Computed values

orthorhombic Li2EuYbSb2 (Pmn21) by DFT-r2SCAN => shear modulus G 30.7 GPa, Young's modulus (Y) 73 GPa
SnBr2 (Pnma) by DD-r2SCANH with spin-orbit coupling => DD-r2SCANH minimum direct gap minus fundamental gap 0.10 eV
orthorhombic Nb6SiB3 (Amm2) by DFT-PBE => cell volume per atom 13.6 A^3/atom
monoclinic YO(OH) by DFT-r2SCAN => calculated energy gap 4.78 eV
KNbSe2 (P63/mmc) by r2SCAN+rVV10 => enthalpy of formation -1.20 eV/atom
hexagonal Mn3Cu3As2N (P-62m) by DFT-r2SCAN => max. atomic moment 3.68 μB, volume magnetization μ0M 0.00 T, magnitude of the spin polarization at the Fermi level 0.0 %, magnetic energy difference ΔE = E_other − EFM (lowest-energy other order) -183.7 meV per magnetic atom
orthorhombic Ca2ZnBi2 (Pmmn) by DFT-r2SCAN => net magnetic moment μ 0.00 μ_B/atom
trigonal Mg2CdSb2 (P-3m1) by r2SCAN+rVV10 => cell volume per atom 26.6 A^3/atom